Computed values

Task: estimate the r2SCAN result for zinc replacing aluminum (ZnAl) in fluorite-type Al2Au (sublattice concentration 1/16).
Answer: density of states within about 0.4 eV of the Fermi energy 0.294 states/eV per atom

Task: estimate the r2SCAN result for CGe2Si3 (space group P3m1, no. 156).
Answer: density of states within about 0.4 eV of the Fermi energy 0.100 states/eV per atom

Q: What does r2SCAN give for HfTi4NbN6 (hafnium titanium niobium nitride) (space group P4mm, no. 99)?
A: The density of states within about 0.4 eV of the Fermi energy is 0.402 states/eV per atom.

Task: estimate the r2SCAN result for a neutral vacant scandium site (VSc) in Ca2PSb2Sc2 (space group I4/mmm, no. 139) (35 atoms per supercell).
Answer: density of states within about 0.4 eV of the Fermi energy 0.428 states/eV per atom

Q: What does HISS give for neutral lead on the zirconium site (PbZr) (8-fold site) in Zr5Pb3Sb (zirconium lead antimonide) (space group P63/mcm, no. 193) (36 atoms per supercell)?
A: The density of states within about 0.4 eV of the Fermi energy is 0.421 states/eV per atom.

Task: estimate the PBEsol result for In substituting for Zn in Rh4ZnGe2 (space group P4/mmm) (1 in 4).
Answer: density of states within about 0.4 eV of the Fermi energy 0.333 states/eV per atom

Q: What does HSE06 give for mitrofanovite Pt3Te4 (space group R-3m, no. 166)?
A: The density of states within about 0.4 eV of the Fermi energy is 0.273 states/eV per atom.

Task: estimate the HSE06 result for gallium replacing aluminum (GaAl) (site 1 of 3) in Ag-Al compound AgAl5 (space group P4/mmm, no. 123) (sublattice concentration 1/20).
Answer: density of states within about 0.4 eV of the Fermi energy 0.323 states/eV per atom

Q: What does r2SCAN give for a neutral Ir-on-Pu antisite in PuIr2 (space group Fd-3m) (24-atom cell)?
A: The density of states within about 0.4 eV of the Fermi energy is 1.259 states/eV per atom, the electron spin polarization in an energy window around EF is 54.23 %, the total spin moment per cell is 30.91 μ_B and the highest spin moment of any atom is 4.931 μ_B.

Q: What does PBEsol give for the Ca-Pt-Pd-Sn compound Ca2PtPdSn4 (space group Amm2, no. 38)?
A: The density of states within about 0.4 eV of the Fermi energy is 0.348 states/eV per atom.

Q: What does r2SCAN+SOC give for the Sr-Y-Ir compound Sr3YIr8 (space group Cm, no. 8)?
A: The density of states within about 0.4 eV of the Fermi energy is 0.843 states/eV per atom.

Task: estimate the LDA result for Ce3FeAlS7 (space group P63).
Answer: density of states within about 0.4 eV of the Fermi energy 2.349 states/eV per atom, electron spin polarization in an energy window around EF 50.26 % and highest spin moment of any atom 1.871 μ_B

Q: What does LDA give for a neutral Au vacancy in Ir2AuZn4 (space group Cmmm) (28-atom cell)?
A: The density of states within about 0.4 eV of the Fermi energy is 0.309 states/eV per atom.

Q: What does SG4 give for YCoSi (yttrium cobalt silicide) (space group P4/nmm, no. 129)?
A: The density of states within about 0.4 eV of the Fermi energy is 0.872 states/eV per atom.

Task: estimate the r2SCAN result for a neutral vacant hafnium site (VHf) (site 1 of 4) in CHf6N7Zr2 (space group Pmmm, no. 47) (32 atoms per supercell).
Answer: density of states within about 0.4 eV of the Fermi energy 0.241 states/eV per atom

Q: What does PBEsol give for a neutral vacant copper site (VCu) (site 1 of 2) in Mg-Cu-Al compound MgCu6Al (space group P-6m2, no. 187) (24 atoms per supercell)?
A: The density of states within about 0.4 eV of the Fermi energy is 0.280 states/eV per atom.

Q: What does HSE06 give for Ni2AlO4 (nickel aluminum oxide) (space group I41/amd, no. 141)?
A: The density of states within about 0.4 eV of the Fermi energy is 0.192 states/eV per atom, the electron spin polarization in an energy window around EF is 100 % and the highest spin moment of any atom is 1.457 μ_B.

Q: What does OFR2 give for the Ba-Mg compound Ba8Mg (space group I4/mmm, no. 139)?
A: The density of states within about 0.4 eV of the Fermi energy is 1.491 states/eV per atom.

Q: What does LAK give for the Ag-Sn-Bi compound AgSnBi (space group F-43m, no. 216)?
A: The density of states within about 0.4 eV of the Fermi energy is 0.335 states/eV per atom.

Q: What does PBEsol give for TiNiSi-type CoGeMn (remark: doubtful: the average over energy may be far from the value at the Fermi level itself, and can even change the other way)?
A: The density of states within about 0.4 eV of the Fermi energy is 0.640 states/eV per atom.

Task: estimate the OFR2 result for Zr4TiC5 (zirconium titanium carbide) (space group R-3m, no. 166).
Answer: density of states within about 0.4 eV of the Fermi energy 0.161 states/eV per atom

Q: What does MN15-L give for Sr2MgPd4Si3 (strontium magnesium palladium silicide) (space group P-4m2, no. 115)?
A: The density of states within about 0.4 eV of the Fermi energy is 0.498 states/eV per atom.

Task: estimate the PBEsol result for neutral palladium on the iridium site (PdIr) in Y-Ir-Pd compound Y3Ir2Pd (space group Cmmm, no. 65) (24 atoms per supercell).
Answer: density of states within about 0.4 eV of the Fermi energy 0.474 states/eV per atom

Task: estimate the PBEsol result for tin replacing iron (SnFe) in SrAcFeO4 (strontium actinium iron oxide) (space group I4mm, no. 107) (sublattice concentration 1/5).
Answer: density of states within about 0.4 eV of the Fermi energy 0.274 states/eV per atom, electron spin polarization in an energy window around EF -57.96 %, total spin moment per cell 15.07 μ_B and highest spin moment of any atom 3.030 μ_B